Relaxed structures from a DFT study of a Si dangling bond (backed by two C and one O) near the interface of SiO2 on 3C-SiC(001)

They can include metastable forms and reference structures, such as a clean host or a free molecule. Learned potentials proposed many of the starting structures, and made any amorphous part.

A periodic cell (C156H7O146Si230, charge -1), relaxed in HSE06:
539
Lattice="11.1075 11.1075 0 -11.1075 11.1075 0 -0.1106 0.0159 25.7535" pbc="T T T"
O -0.938 1.254 0.013
O -1.64 7.993 0.041
O -6.164 9.192 0.044
O 4.943 9.193 0.045
O 0.636 10.06 0.026
O -7.663 11.369 0.025
O 3.446 11.371 0.021
O -0.94 12.362 0.014
O -1.639 19.099 0.036
O 0.635 21.165 0.024
Si 0.575 4.377 0.512
Si 3.508 5.711 0.511
Si 0.575 15.483 0.51
Si 3.506 16.816 0.511
Si -3.209 4.885 0.575
Si -5.331 7.924 0.62
Si 5.775 7.925 0.623
Si -2.499 9.248 0.621
Si 8.607 9.245 0.617
Si -3.213 15.991 0.575
Si -8.394 12.66 0.692
Si 2.717 12.664 0.683
Si -1.72 2.439 0.842
Si 1.482 8.865 0.776
Si -0.119 11.215 0.845
Si 10.988 11.213 0.845
Si -4.44 12.109 0.78
Si 6.67 12.109 0.778
Si -1.721 13.547 0.843
Si 5.16 14.465 0.847
Si 1.483 19.973 0.776
Si -0.873 6.851 0.857
Si -6.913 10.287 0.925
Si 4.196 10.29 0.924
Si -5.95 14.464 0.851
Si -0.875 17.956 0.853
C 2.071 5.062 1.576
C -6.498 6.835 1.624
C 4.61 6.837 1.627
C 2.071 16.168 1.576
C -3.907 8.563 1.688
C 7.201 8.564 1.688
C 6.476 15.404 1.748
C -0.458 3.426 1.783
C -2.185 5.933 1.783
C 0.403 7.758 1.831
C -1.401 10.262 1.798
C 9.704 10.259 1.796
C -9.839 12.043 1.784
C 1.272 12.048 1.78
C -7.286 13.628 1.841
C 3.824 13.63 1.837
C -0.459 14.535 1.782
C -4.633 15.404 1.75
C -2.187 17.041 1.781
C 0.402 18.863 1.827
C -8.238 9.441 1.883
C 2.871 9.442 1.881
C -5.602 11.151 1.898
C 5.507 11.152 1.896
C -3.064 12.79 1.869
C 8.045 12.789 1.868
Si 2.92 3.838 2.812
Si -5.575 5.583 2.778
Si 5.531 5.584 2.781
Si 1.271 6.4 2.793
Si -3.073 7.248 2.814
Si -7.351 8.09 2.828
Si 3.758 8.092 2.83
Si 2.921 14.946 2.81
Si 1.27 17.506 2.791
Si -3.074 18.356 2.814
Si 0.417 2.19 2.879
Si -1.318 4.69 2.889
Si -0.508 8.998 2.907
Si -4.727 9.831 2.874
Si 6.381 9.833 2.874
Si -9.041 10.739 2.937
Si 2.07 10.742 2.935
Si -2.227 11.515 2.919
Si 8.88 11.513 2.918
Si 0.419 13.3 2.877
Si -3.857 14.123 2.914
Si 7.252 14.122 2.913
Si -1.319 15.799 2.887
Si -0.51 20.104 2.905
Si -6.451 12.403 2.97
Si 4.658 12.405 2.968
C -0.894 1.296 3.944
C 4.227 4.72 3.88
C -0.021 5.565 3.922
C -4.34 6.427 3.922
C 2.518 7.236 3.928
C -1.791 8.107 3.936
C -6.041 8.954 3.917
C 5.068 8.958 3.918
C -0.892 12.407 3.942
C 4.228 15.827 3.879
C -0.022 16.674 3.921
C -4.34 17.537 3.923
C 2.517 18.34 3.927
C -1.792 19.215 3.936
C 1.674 3.025 3.969
C -2.587 3.857 3.989
C 0.778 9.865 3.975
C -3.479 10.663 3.999
C 7.628 10.663 4.001
C -7.749 11.556 4.016
C 3.362 11.56 4.015
C -5.16 13.279 3.994
C 5.949 13.28 3.994
C 1.676 14.136 3.968
C -2.587 14.968 3.989
C 0.775 20.968 3.977
Si 0.815 4.295 5.043
Si -3.468 5.15 5.032
Si 3.378 5.979 5.016
Si -0.901 6.84 5.015
Si -5.187 7.694 5.026
Si 5.922 7.697 5.028
Si 1.655 8.546 5.017
Si -6.888 10.242 5.041
Si 4.223 10.247 5.043
Si -6.036 14.562 5.031
Si 5.073 14.563 5.031
Si 0.816 15.405 5.042
Si -3.469 16.261 5.032
Si 3.378 17.085 5.014
Si -0.903 17.948 5.017
Si 1.652 19.649 5.017
Si -1.741 2.57 5.055
Si -2.622 9.386 5.055
Si 8.485 9.386 5.058
Si -0.058 11.138 5.057
Si 11.046 11.134 5.059
Si -4.321 11.969 5.062
Si 6.788 11.97 5.065
Si -8.597 12.848 5.071
Si 2.514 12.852 5.069
Si -1.74 13.681 5.052
C -0.465 3.433 6.135
C 2.096 5.143 6.118
C -2.181 5.995 6.117
C -6.466 6.842 6.111
C 4.642 6.846 6.11
C 0.374 7.7 6.1
C -3.906 8.538 6.129
C 7.202 8.542 6.135
C -8.178 9.395 6.114
C 2.932 9.403 6.114
C -1.334 10.259 6.118
C 9.772 10.256 6.125
C -5.608 11.105 6.129
C 5.501 11.11 6.135
C -9.883 11.984 6.14
C 1.227 11.993 6.137
C -3.027 12.823 6.123
C 8.079 12.821 6.129
C -7.309 13.699 6.132
C 3.802 13.703 6.135
C -0.464 14.547 6.134
C -4.752 15.41 6.112
C 6.357 15.407 6.114
C 2.097 16.251 6.122
C -2.183 17.107 6.121
C 0.372 18.805 6.105
Si 0.378 2.152 7.234
Si 2.939 3.865 7.218
Si -1.328 4.714 7.218
Si 5.496 5.574 7.203
Si 1.232 6.426 7.199
Si -3.035 7.271 7.216
Si -7.326 8.121 7.204
Si 3.783 8.126 7.205
Si -0.471 8.984 7.198
Si -4.747 9.827 7.217
Si 6.36 9.83 7.226
Si -9.033 10.687 7.212
Si 2.079 10.698 7.21
Si -2.179 11.538 7.206
Si 8.927 11.536 7.215
Si -6.46 12.398 7.21
Si 4.652 12.405 7.217
Si 0.379 13.265 7.23
Si -3.89 14.115 7.19
Si 7.22 14.114 7.198
Si 2.942 14.975 7.22
Si -1.33 15.826 7.217
Si 5.499 16.679 7.202
Si 1.229 17.533 7.203
Si -3.038 18.381 7.226
Si -0.474 20.088 7.207
C -0.907 1.276 8.302
C 1.66 3.013 8.309
C -2.611 3.844 8.293
C 4.218 4.724 8.283
C -0.043 5.577 8.295
C -4.328 6.408 8.287
C 2.493 7.291 8.284
C -1.74 8.135 8.288
C -6.043 8.975 8.291
C 5.063 8.981 8.296
C 0.794 9.847 8.287
C -3.446 10.68 8.286
C 7.661 10.682 8.3
C -7.754 11.543 8.294
C 3.356 11.558 8.301
C -0.906 12.39 8.295
C -5.158 13.253 8.267
C 5.951 13.258 8.284
C 1.66 14.128 8.313
C -2.614 14.958 8.287
C 4.222 15.831 8.291
C -0.046 16.688 8.304
C -4.333 17.521 8.291
C 2.492 18.395 8.292
C -1.74 19.244 8.306
C 0.791 20.942 8.301
Si -6.019 14.539 9.344
Si -1.752 2.555 9.389
Si 0.805 4.3 9.4
Si -3.47 5.126 9.372
Si 3.34 6.006 9.365
Si -0.886 6.866 9.389
Si -5.179 7.691 9.367
Si 5.916 7.692 9.379
Si 1.637 8.573 9.384
Si -2.576 9.414 9.388
Si 8.525 9.416 9.409
Si -6.901 10.259 9.377
Si 4.205 10.267 9.383
Si -0.062 11.112 9.398
Si 11.043 11.107 9.411
Si -4.292 11.971 9.352
Si 6.821 11.974 9.371
Si -8.602 12.832 9.393
Si 2.507 12.846 9.4
Si -1.762 13.665 9.375
Si 5.095 14.546 9.363
Si 0.802 15.41 9.4
Si -3.482 16.233 9.371
Si 3.345 17.114 9.365
Si -0.89 17.972 9.407
Si 1.633 19.67 9.4
C -2.18 5.981 10.414
C -6.49 6.844 10.439
C 4.604 6.848 10.442
C -3.86 8.532 10.418
C 7.237 8.534 10.43
C -5.579 11.123 10.396
C 5.526 11.13 10.408
C -7.283 13.701 10.419
C 3.818 13.727 10.45
C -2.191 17.093 10.427
C -0.48 3.41 10.456
C 2.072 5.19 10.472
C 0.373 7.755 10.5
C -8.205 9.409 10.482
C 2.898 9.423 10.472
C -1.313 10.265 10.536
C -9.911 11.976 10.472
C 1.197 11.984 10.474
C -3.014 12.795 10.473
C 8.103 12.794 10.496
C -0.49 14.521 10.455
C -4.756 15.361 10.453
C 6.368 15.364 10.475
C 2.072 16.302 10.482
C 0.376 18.848 10.541
C 9.792 10.264 10.562
Si -4.719 9.828 11.44
Si 2.961 3.892 11.502
Si -1.337 4.699 11.503
Si 5.451 5.553 11.508
Si -3.006 7.244 11.508
Si -7.341 8.114 11.544
Si 6.375 9.824 11.461
Si -6.415 12.41 11.474
Si 4.693 12.42 11.482
Si -3.883 14.059 11.542
Si 2.955 15.033 11.53
Si -1.369 15.801 11.496
Si 5.483 16.677 11.507
Si -3.039 18.35 11.527
Si 0.379 2.167 11.594
Si 1.2 6.48 11.607
Si 3.737 8.115 11.554
Si -9.055 10.724 11.56
Si 2.055 10.726 11.563
Si -2.167 11.544 11.64
Si 0.356 13.263 11.575
Si 7.26 14.065 11.571
Si 1.214 17.565 11.633
Si -0.461 8.997 11.68
Si 8.951 11.552 11.684
Si -0.478 20.101 11.707
C 1.722 3.014 12.528
C -0.108 5.569 12.547
C -4.33 6.411 12.522
C -6.005 8.997 12.475
C 5.079 8.999 12.477
C -7.706 11.589 12.504
C 3.402 11.601 12.512
C 1.699 14.138 12.547
C -4.361 17.506 12.519
C -2.596 3.847 12.629
C 4.203 4.719 12.625
C -3.483 10.616 12.605
C 7.614 10.611 12.63
C -2.643 14.952 12.599
C -0.123 16.654 12.579
C -1.752 8.048 12.713
C -5.129 13.191 12.656
C 5.975 13.21 12.654
C 4.212 15.879 12.674
C -1.782 19.151 12.743
C 2.454 7.326 12.764
C 0.798 9.937 12.814
C -0.928 12.449 12.821
C 2.502 18.397 12.812
C 0.804 21.029 12.817
C -0.89 1.365 12.853
Si 5.867 7.686 13.527
Si -5.115 7.756 13.518
Si -6.861 10.286 13.484
Si 4.247 10.286 13.496
Si 1.038 4.446 13.585
Si -3.595 5.078 13.598
Si -8.432 12.939 13.572
Si 2.675 12.935 13.58
Si -6.034 14.534 13.621
Si 5.095 14.542 13.636
Si 0.778 15.377 13.572
Si -3.642 16.179 13.591
Si -1.128 6.553 13.737
Si -2.742 9.277 13.722
Si -4.482 11.731 13.7
Si 6.62 11.756 13.694
Si 1.862 8.766 13.843
Si 8.278 9.237 13.767
Si -1.685 13.917 13.823
Si -1.173 17.66 13.762
Si -1.521 2.899 13.874
Si 3.329 5.96 13.854
Si 0.202 11.392 13.947
Si 3.619 17.252 13.879
Si 1.865 19.876 13.851
Si -10.885 11.389 13.955
O 4.695 6.928 14.266
O -0.181 3.644 14.413
O -2.463 5.87 14.435
O -6.226 7.036 14.405
O 6.997 8.443 14.441
O -4.009 8.505 14.438
O -7.925 9.538 14.409
O 3.165 9.561 14.414
O -5.776 11.026 14.394
O 5.338 11.039 14.399
O -7.235 13.715 14.412
O 3.865 13.739 14.406
O -0.358 14.622 14.43
O -4.833 15.366 14.401
O 6.303 15.376 14.405
O -2.491 16.943 14.436
O -9.531 12.165 14.469
O 1.552 12.186 14.46
H 1.706 16.012 14.467
H -1.896 9.792 14.787
H 9.079 9.735 14.879
O -3.593 11.746 15.045
O 7.534 11.878 14.998
O -0.23 6.578 15.074
O -0.273 17.69 15.096
O -2.543 13.916 15.223
O -2.359 2.866 15.296
O 1.181 8.581 15.301
O 1.182 19.678 15.298
O 10.688 11.132 15.444
O -0.436 11.193 15.447
O 3.218 16.829 15.401
O 3.21 5.678 15.482
Si 0.451 7.482 16.199
Si -3.218 12.801 16.185
Si 7.961 12.863 16.176
Si 0.441 18.595 16.2
Si -0.552 0.716 16.912
Si 2.626 5.557 16.945
H 5.888 9.563 16.948
Si -0.555 11.877 16.917
O 2.088 15.182 16.94
Si 2.661 16.685 16.897
O 0.197 2.141 16.974
O 2.04 4.058 17.011
H -5.17 9.611 16.968
O -4.533 13.184 17.032
O 0.207 13.299 16.988
O 6.641 13.254 17.015
O -0.661 8.155 17.124
O 1.454 17.74 17.113
O -0.638 19.28 17.145
O 1.429 6.635 17.152
O 8.982 12.115 17.162
O -2.125 12.179 17.178
Si 1.13 3.077 17.879
O -5.138 9.588 17.925
O 5.954 9.568 17.904
Si 1.186 14.222 17.858
O -5.406 15.381 17.993
O 5.736 15.401 18.013
O -0.054 10.923 18.116
O 3.708 16.968 18.096
O -0.051 21.993 18.128
O 3.662 5.836 18.166
O -5.028 6.939 18.205
O 6.047 6.921 18.202
O -2.848 8.324 18.416
Si -5.043 13.867 18.406
Si 6.117 13.887 18.405
O -2.867 19.401 18.384
Si -1.328 7.867 18.557
O -8.989 13.149 18.633
O 2.186 13.188 18.591
Si -1.344 18.97 18.557
Si 5.188 5.646 18.663
Si 6.663 8.339 18.669
Si -4.425 8.359 18.686
Si 5.215 16.776 18.662
O 0.253 4.018 18.869
O -1.279 6.28 18.894
O 0.362 15.196 18.86
O -1.276 17.376 18.856
O -6.337 13.128 19.092
O 4.823 13.135 19.084
O -3.768 13.892 19.401
O 7.395 13.901 19.395
O -0.559 8.83 19.634
Si -0.5 10.462 19.604
Si -0.506 21.556 19.618
Si -0.577 5.089 19.737
Si -7.832 13.271 19.737
Si 3.323 13.279 19.722
Si -0.563 16.203 19.713
O -0.6 19.923 19.658
O -2 10.976 19.897
O 9.11 10.992 19.901
O -4.644 8.582 20.277
O 6.469 8.582 20.261
O -5.676 16.609 20.259
O 5.411 16.643 20.264
O 3.135 3.635 20.365
O 3.189 14.743 20.366
O -1.662 15.243 20.41
O -1.686 4.19 20.503
O 0.39 5.914 20.741
O -10.653 11.142 20.72
O 0.457 11.171 20.7
Si -2.945 14.309 20.726
Si -2.948 3.209 20.756
O 0.324 17.057 20.765
O 2.055 8.208 20.884
O -4.439 11.128 20.91
O 6.671 11.13 20.908
O -8.249 12.263 20.939
O 2.87 12.267 20.907
O 2.025 19.337 20.895
O -6.796 9.719 21.14
O 4.319 9.719 21.129
Si -2.853 11.382 21.195
Si 8.256 11.386 21.202
Si -5.192 9.726 21.279
Si 5.921 9.723 21.266
O 2.84 16.999 21.436
O 2.893 5.887 21.486
Si 1.542 6.762 21.455
O -2.548 12.943 21.502
O 8.559 12.945 21.523
Si 1.501 17.89 21.459
O -3.979 4.006 21.68
Si 1.6 11.659 21.737
O -3.909 15.156 21.68
Si -5.19 16.112 21.714
Si 5.901 16.135 21.718
Si 3.206 4.35 21.8
Si -9.519 11.649 21.76
Si 3.189 15.481 21.792
Si -8.099 9.118 21.87
Si 3.017 9.116 21.86
O -2.395 10.406 22.43
O 8.712 10.396 22.427
O -6.413 15.298 22.388
O 4.662 15.378 22.423
O -8.95 10.337 22.497
O 2.158 10.339 22.466
O -4.76 6.265 22.614
O -4.805 17.357 22.631
O -4.767 9.465 22.828
O 6.339 9.459 22.817
O 2.113 14.936 22.836
O 1.002 1.55 22.912
O 2.134 3.817 22.855
O 1.02 12.661 22.898
O 1.13 7 23.015
O 1.117 18.113 23.027
O -7.652 8.156 23.093
O 3.456 8.177 23.103
O -2.881 7.813 23.361
Si -3.236 9.398 23.387
Si 7.868 9.386 23.381
O -2.895 18.905 23.351
Si 1.453 2.795 23.875
Si -3.975 6.742 23.916
Si 1.458 13.906 23.867
Si -3.992 17.839 23.915
Si 2.375 7.363 23.987
Si 2.37 18.468 23.991
O 2.984 6.098 24.737
O 2.966 17.195 24.739
O 0.395 3.584 24.823
O 0.4 14.686 24.823
O -3.387 5.583 24.853
O -5.03 7.363 24.945
O -3.028 9.877 24.918
O 8.075 9.868 24.911
O -3.398 16.684 24.852
O 6.076 7.365 24.95
O 2.464 13.48 25.045
O -8.655 13.475 25.057
O 1.951 8.229 25.228
O 1.972 19.348 25.229
H -4.056 11.346 25.437
H 7.057 11.344 25.437
O -2.597 3.559 25.728
O 4.335 4.504 25.746
O -0.225 5.768 25.718
O -5.341 13.328 25.741
O 5.769 13.327 25.738
O -2.597 14.667 25.729
O 4.338 15.614 25.743
O -0.226 16.873 25.714
